At the r2SCAN with HSE06 band edges level, Fe at the Pb position (Fe_Pb) in orthorhombic PbZrO3 (on the 4g site with 4 O neighbours at a mean 2.50 Å) (remark: a further charge may be stable; a charge may not be stable; this method missed its lab check) shows a lowest stable charge of -4 e.
At the r2SCAN on r2SCAN+rVV10 geometries level, a surface O atom (bonded to Hf, and to Si of the adsorbate; accepting an H bond from O; 0.1 Å above the adsorbate-free surface's top heavy atom) beside reacted SiMe2Cl2 (split into C2H6ClSi (on Hf and O) and Cl (on Hf)) on hydroxylated monoclinic HfO2(-111), with 2.3 terminal OH and 2.3 bridging OH per nm² (coverage 0.76 per nm²) (remark: other products may be lower) shows a Bader charge of O (ground state) of -1.50 e and a Bader charge of O (with the core hole, counting its charge) of -0.87 e.
According to DFT (PBEsol), the band of the antisymmetric Si-O stretch of O bonded to two Si (one mode per cell) at the reacting site after the step O-SiMe3* + SiCl4 → O-SiCl3* + SiMe3Cl (earlier: SiMe3(NMe2) binds at O-H and loses NMe2 as HNMe2) on α-cristobalite SiO2(101) with a single-silanol density of 4.9 nm⁻² (1.6 nm² cell) (remark: not checked against measurements; the product may have lower forms) has an infrared intensity (per cell, field normal to the surface) of 390 km/mol.
At the r2SCAN+rVV10 level, a Si atom (in SiH; bonded to H, and to 3 W of the surface) of the adsorbed product of the step SiH3(NiPr2) → SiH3* + NiPr2* on pristine tungsten (110) substrate (coverage 0.88 per nm²) (remark: the product may have lower forms) shows a bond length Si-H of 1.48 Å, a shortest bond length Si-W (to the surface) of 2.49 Å, a longest bond length Si-W (to the surface) of 2.63 Å and a height above the adsorbate-free surface's top heavy atom of 1.9 Å.
At the RPBE level, O solute diffusion along the fcc-Cu Σ7 (321)/[-111] symmetric tilt GB (remark: the same calculation in r2SCAN missed its lab check) shows a migration barrier of the interstitial O (along [-111]) of 0.49 eV and a migration barrier of the interstitial O (along [1-45]) of 0.49 eV.
At the HSE06 hybrid DFT level, Rh on Al's site in α-Al2O3 [R-3c] (charge -1, spin 1/2, about C1 symmetry, nucleus: O with 3 Al at 1.82 to 1.99 Å and 1 Rh at 2.07 Å, 2.07 Å from the atom with the most spin) shows a principal ¹⁷O hyperfine value (smallest in size) of -12.0 MHz, a principal ¹⁷O hyperfine value (middle in size) of -12.0 MHz, a principal ¹⁷O hyperfine value (largest in size) of -19.6 MHz and a core-polarization part of the isotropic ¹⁷O hyperfine coupling of 1.10 MHz.
At the transition-state theory on HSE06-D3(BJ)//r2SCAN+rVV10 level, the reaction H2(g) + CH3* → H* + CH4(g) (exchange with a surface group; the molecule's H atom bonds to the surface group's C atom, and the rest of the molecule stays on the surface) at a surface Ga atom on otherwise clean 2×2-reconstructed GaAs(111)A (a neighbouring As bears H, 1.66 nm² cell) (remark: not checked against measurements) shows a log10 of the rate of crossing the barrier in s⁻¹ (from the gas at 1 Torr, per free site, 400 °C) of -7.3, a log10 of the rate of crossing the barrier in s⁻¹ (from the gas at 1 Torr, per free site, 550 °C) of -5.4 and a log10 of the rate of crossing the barrier in s⁻¹ (from the gas at 1 Torr, per free site, 700 °C) of -4.0.
At the r2SCAN molecular dynamics level, one impact of a neutral 15 eV Ar atom on bare MgO(100) (incident along the normal, aimed at a point 0.1 Å from the highest atom, which is O, on a line that passes 0.09 Å from O at the top and 0.10 Å from Mg 2.1 Å below the top, slab at 0 K) (remark: not checked against measurements; the total energy wasn't well conserved; one trajectory, not a mean) shows a kinetic energy of the reflected Ar of 3.75 eV and a share of its energy that the reflected Ar keeps of 25.0 %.
At the r2SCAN meta-GGA level, an O atom (bonded to 1 In, 1 Ga and 1 Zn; to 1 In, 2 Ga and 1 Zn without the defect; 3.85 Å from the defect) at interstitial H (charge -1; as a hydroxyl; nearest metals Ga at 2.5 Å, In at 2.7 Å, In at 2.8 Å, In at 3.2 Å and Ga at 3.2 Å) in a-In–Ga–Zn–O with cation ratio In:Ga:Zn = 1:4:1 (remark: not checked against measurements; a learned potential made the glass; metals trap two of the electrons, and in HSE06 such forms are almost never as stable as charge +1; without the cell's charged background, about 0.2 eV higher per unit of positive charge; with the core hole its sign may differ) shows an initial-state O 1s binding-energy shift (relative to its element's mean in the defect-free film) of -0.44 eV and an initial-state O 1s binding-energy shift (relative to the same atom without the defect) of -0.41 eV.
According to r2SCAN ΔSCF on r2SCAN+rVV10 geometries, a surface Ti atom (bonded to 5 N, and to O of the adsorbate; 0.2 Å above the adsorbate-free surface's top heavy atom) beside intact adsorbed HCHO on clean TiN(100) surface (coverage 0.86 per nm²) (remark: its lab check passed, but had no case like this; its calibration, in a metal, may not carry over) has a core-level Ti 2p3/2 binding energy (from the Fermi level, calibrated to one measured line) of 455.48 eV.
According to B2GP-PLYP-D3(BJ)//ωB97X-D3(BJ), the gas-phase dissociative ionization e⁻ + CrO2(OH)(OtBu) → CrO2(OH)⁺ + OtBu + 2 e⁻ (remark: not checked against measurements) has a thermochemical threshold energy at 0 K of 13.28 eV.
At the r2SCAN on HSE06 geometries level, interstitial Pt (Pt_i) in wurtzite GaN [P63mc, #186] (charge +3, spin 1/2, about C1 symmetry, nucleus: Ga with 4 N at 1.89 to 1.99 Å and 1 Ga at 2.73 Å, 3.94 Å from the atom with the most spin) (remark: this charge is never the stable one) shows a net spin on the atom (in its Voronoi cell) of 0.013 electrons.
According to rev-vdW-DF2, the bond scission step AlH(CH3)2* → Al(CH3)2* + H* on the Al/Rh-terminated (110) facet of RhAl at an initial coverage of 11.9 F* per nm² (1.01 nm² cell) (remark: the layer has a lower arrangement that the search missed; the surface itself rearranges; the layer rearranges into a lower form than its reference; may include a further rebuilding of the surface) has a Al-H distance in the transition state (breaking bond) of 2.59 Å, a magnitude of the transition state's imaginary frequency (rigid slab) of 381 cm-1, a net Bader charge on the adsorbate in the transition state of 0.98 e and a zero-point correction to the forward barrier of -0.06 eV.
According to HSE06 hybrid DFT, a Si dangling bond (backed by three C) with N in place of the Si near the interface of SiO2 on the polar faces of 4H-SiC (model 3) (0.7 Å into the 4H-SiC from interface 1, the Si face, (0001), of 4H-SiC against SiO2) (remark: one site in one model) has a net spin moment (charge state +1) of 1 μB, a length of the N atom's shortest bond, to C (charge state +1) of 1.519 Å, an intrinsic atomic orbital (IAO) charge of the N atom (charge state +1) of 0.00 e and a largest Hirshfeld spin of one atom, on N (charge state +1) of 0.44 μB.
According to r2SCAN+rVV10, the ligand transfer F* + BF2Cl → Cl* + BF3, which hands Cl to a top Li atom (originally bonded to 5 F) on (100) surface of LiF (1.18 nm² cell) has a zero-point correction to the adsorption energy before reaction of 0.01 eV.
According to r2SCAN on HSE06 geometries, the Au–Fe complex (Au_Si–Fe_i) in diamond cubic Si (charge 0, spin 3/2, about Cs symmetry, nucleus: Si with 3 Si at 2.34 to 2.39 Å, 1 Au at 2.47 Å and 1 Fe at 2.57 Å, 2.57 Å from the atom with the most spin, mean of 2 alike) has a net spin on the atom (in its Voronoi cell) of -0.003 electrons.